{"formula": "Ba3FeNb2O9", "sg": "P-3m1, #164", "xc": "r²SCAN+U", "largest local moment [μ_B]": 3.51, "J_s [T]": 0.00, "energy by which FM order is favored over the best competing order [meV per magnetic atom]": -2}